* intermediate in the aqueous cleavage of the Ga-P bond of Ga(OH)2(H2O)-PH2 (a cluster model of GaP) by water, 4 further explicit waters, in pure water, hydrolysis; at this point: with the bond whole and no new group other than water on the metal: B3LYP-D4/C-PCM Ga-P distance (bond to the leaving group) 2.690 Å
* fourth transition state in the aqueous oxidation of the Ga-P bond of GaCl2(H2O)-PH2 (a cluster model of GaP) by H2O2, 3 further explicit waters, etchant at 1 mol/L, multistep oxidation; at this point: Ga-P breaks: B3LYP-D4/C-PCM Ga-P distance (bond to the leaving group) 3.259 Å, magnitude of the imaginary frequency 60 cm-1
* TS2 of the aqueous Ga(OH)2(H2O)-PH2 + H2O reaction (Ga–P cleavage, cluster model of GaP), no further explicit waters, etchant at 1 mol/L, hydrolysis; at this point: Ga-P breaks: B3LYP-D4/C-PCM Ga-P distance (bond to the leaving group) 3.103 Å, magnitude of the imaginary frequency 41 cm-1
* first transition state in the aqueous cleavage of the Ga-P bond of Ga(OH)2(H2O)-PH2 (a cluster model of GaP) by acid hydrolysis with H3O⁺, 2 further explicit waters, etchant at 1 mol/L, hydrolysis; at this point: 3 H transfers: B3LYP-D4/C-PCM Ga-P distance (bond to the leaving group) 2.350 Å, magnitude of the imaginary frequency 1136 cm-1
* TS1 (aqueous Ga–P cleavage by OH⁻, Ga(OH)2(H2O)-PH2 cluster model of GaP), 3 further explicit waters, etchant at 1 mol/L, hydrolysis; at this point: Ga-O forms and Ga-P breaks: B3LYP-D4/C-PCM Ga-P distance (bond to the leaving group) 3.292 Å, magnitude of the imaginary frequency 99 cm-1, Ga-O distance (forming bond) 1.975 Å, angle between the forming bond and the bond to the leaving group 72 degrees